W (Pm-3n), (110) surface, 8.0 Å film | DFT-PBEsol | DOS within ~0.2 eV of EF: 1.054 states/eV per atom
monoclinic AlNi5Pt6 (C2/m, No. 12), (100) surface plane, 12.9 Å thick film | PET-OMat-S (machine-learned potential) | surface energy: 1.59 J/m²